First-principles data

C on O's site with added H near the interface of amorphous Al2O3 on β-Ga2O3(-201), 3.4 Å into the β-Ga2O3 from interface 1 | HISS (remark: one site in one model; a metastable level in HSE06; includes a wider rearrangement of the stack; the same calculation in HSE06 missed its lab check) | thermodynamic transition level ε(+3/+2) relative to the β-Ga₂O₃ VBM 3.61 eV
interstitial H near the interface of amorphous SiO2 on β-Ga2O3(010), 3.4 Å into the amorphous SiO2 from interface 1, bonded to 1 O at charge +1, bonded to 1 Si at charge -1 | DFT (r2SCAN) (remark: one site in one model; one charge is only metastable; its depth differs with its charge; the same calculation in HSE06 missed its lab check) | thermodynamic transition level ε(+1/0) relative to the β-Ga₂O₃ VBM 4.88 eV | thermodynamic transition level ε(+1/-1) relative to the β-Ga₂O₃ VBM 3.29 eV